In₂AlGaS₆ (space group R3, no. 146) | PET-MAD-S 1.6 (machine-learned potential) | ΔHf: -0.83 eV/atom
Fe₂CoAl (space group P4/mmm, no. 123) | MACE-MPA-0 (machine-learned potential) (remark: doubtful: it relaxed to a cell whose proportions differ from the given one's by over 8%) | ΔHf: -0.13 eV/atom
Pb₂Ti₂O₅S (space group Amm2, no. 38) | SevenNet-0 (machine-learned potential) | ΔHf: -2.13 eV/atom
Cd2GeSiO6 (space group P21/c) | DFT (PBEsol) | ΔHf: -1.70 eV/atom
Hf₂N₂ClBr (space group R3m, no. 160), two-dimensional structure, 1 ML | MACE-MPA-0+D3(BJ) (machine-learned potential) | ΔHf: -1.98 eV/atom
K3AuSi4 (space group Pmmn) | r2SCAN meta-GGA | ΔHf: -0.21 eV/atom
Si3GeSn2 (space group P3m1) | PET-OMat-S (machine-learned potential) | ΔHf: 0.13 eV/atom
ZrSnS₂Se₂ (space group Pm, no. 6), two-dimensional structure, 1 ML | r2SCAN+D3(BJ) | ΔHf: -0.97 eV/atom
Al2GeSiO7 (space group Cm) | WC (remark: doubtful: it includes the strain energy of another functional's geometry) | ΔHf: -2.56 eV/atom
β-SbO2 (space group C2/c) | LAK (remark: doubtful: it includes the strain energy of another functional's geometry) | ΔHf: -1.66 eV/atom; vs experiment: Sb2O4 (phase not stated): formation enthalpy -895.81 kJ/mol (298 K)
CaZrBi2 (space group R-3m) | PET-OMAD-S (machine-learned potential) | ΔHf: -0.60 eV/atom
SiSe₂ (space group I4̄2d, no. 122) | PBEsol+D3(BJ) (remark: doubtful: it relaxed to a cell whose proportions differ from the given one's by over 8%) | ΔHf: -0.38 eV/atom; vs experiment: SiSe2 (phase not stated): formation enthalpy -177.6 kJ/mol (single crystal, 298.15 K, fluorine combustion calorimetry)
β-Sb₂O₃ | DFT (PBEsol) | ΔHf: -1.34 eV/atom; vs experiment: formation enthalpy -709 kJ/mol (α, orthorhombic)
CsGeBrCl₂ (space group Cm, no. 8) | r2SCAN meta-GGA | ΔHf: -1.47 eV/atom
Hf₅ZrN₆ (space group C2/m, no. 12) | DFT (PBEsol) | ΔHf: -1.98 eV/atom
NaSnN (space group P63mc) | MACE-MPA-0+D3(BJ) (machine-learned potential) | ΔHf: -0.25 eV/atom